Computed values

(101) surface of α-cristobalite SiO2 with Si-CH3 groups at a coverage of 4.9 nm⁻², C atom (in C5H8O2; bonded to O and 2 C, and to C of the surface) of reacted acetylacetone (enol) (turned into C6H11O2 (with CH3 from the slab, on Si)), adsorption density 0.61 nm⁻² by r2SCAN ΔSCF on r2SCAN+rVV10 geometries (remark: its lab check passed, but had no case like this; other products may be lower) => EB(C 1s) (adsorbate-free surface E_vac = 0, calibrated to one experimental line) 291.65 eV
bare Ru(0001), C atom (in C6H18N3Si; bonded to 3 H and N; C-N 1.45 Å) of reacted SiH(NMe2)3 (split into C6H18N3Si (on Ru) and H (on Ru)), coverage 0.99 per nm² by RPBE ΔSCF on r2SCAN+rVV10 geometries (remark: its lab check passed, but had no case like this; other products may be lower; the hole is probably overscreened in this small cell) => C 1s XPS peak position on a Fermi-referenced binding-energy scale calibrated with one measured line 285.51 eV
clean Si(100)-p(2×2) with buckled dimers, C atom (in C2H6N; bonded to 3 H and N; one of 2 alike) of the adsorbed product of the step SiMe3(NMe2) → SiMe3* + NMe2*, adsorption density 0.85 nm⁻² by r2SCAN ΔSCF on r2SCAN+rVV10 geometries (remark: its lab check passed, but had no case like this; the product may have lower forms) => EB(C 1s) (adsorbate-free surface E_vac = 0, calibrated to one experimental line) 290.25 eV